Calculated properties

With DFT (r2SCAN), we obtain for Al1 As1 Ga1 Sb1 (P3m1, #156) (cell parameters taken from GaAlPSb) a Voigt–Reuss–Hill shear modulus of 38.88 GPa, an isotropic Young's modulus in the Voigt–Reuss–Hill (VRH) scheme of 100.3 GPa, an elastic stiffness constant C11 of 138.7 GPa, an elastic stiffness constant C12 of 57.48 GPa and an elastic stiffness constant C13 of 41.55 GPa.

With DFT (r2SCAN), we obtain for Pb2SSe (R-3m) (+1.5% biaxial strain in the (0001) plane, other dimensions held) (remark: without LO-TO splitting) a highest Γ-point phonon frequency of 183 cm^-1.

Calculations on As2 Ca1 Mg2 (P-3m1, #164) (biaxially strained by +0.8% in the (0001) plane) with GW (G0W0@PBE) yield a computed lowest direct band-gap energy E_dir of 2.205 eV.

Calculations on Cl4 Hf1 (P2/c, #13) (uniaxial strain ε = -1% along [001]) with PBE+D3(BJ) (remark: doubtful) yield an orientationally averaged effective hole mass (harmonic average) of 1.775 m_0.

Calculations on Ga1 Mn3 (Pm-3n, #223) with DFT (PBE) yield a total magnetic moment per atom of 0.20 μB/atom. In experiments on Ga1 Mn3 (D0_22, I4/mmm), the saturation moment per atom is 0.1 μB.

Calculations on Al11 Ni2 Ta1 Ti2 (P4mm, #99) with EAM (force field) yield a frequency of the lowest Γ-point optical mode (negative values denote imaginary frequencies) of 55.89 cm^-1.

Calculations on a sheet of CdSeMoO6 with DFT (PBEsol) yield an ionization potential of 8.42 eV.

Calculations on Al3 Cu1 Ni1 (P3m1, #156) (at a pressure of 10 GPa) with DFT (PBE) yield a DOS within ~0.2 eV of EF of 0.190 states/eV per atom.

With DFT-LDA, we obtain for a 2D form of Mo1 S2 a frequency of the lowest Γ-point optical mode (negative values denote imaginary frequencies) of 288.9 cm^-1.

Calculations on cubic perovskite SrNbO3 (Pm-3m, #221) (biaxially strained by -2.25% in the (001) plane) with DFT (PBEsol) yield a DOS within ~0.2 eV of EF of 0.226 states/eV per atom, an elastic strain energy of 18.00 meV/atom and a mean in-plane normal stress in the tension-positive convention of -10.49 GPa.

With DFT (PBE), we obtain for AuIn2Bi2 (I4mm) (remark: doubtful: it includes the strain energy of another functional's geometry) an enthalpy of formation of 0.02 eV/atom.

Calculations on Hg3 S1 Te2 (P3m1, #156) (uniaxial strain ε = +1.5% along [0001]) with PBE+D3 yield an elastic strain energy of 1.109 meV/atom and a uniaxial stress (tension positive) of 0.747 GPa.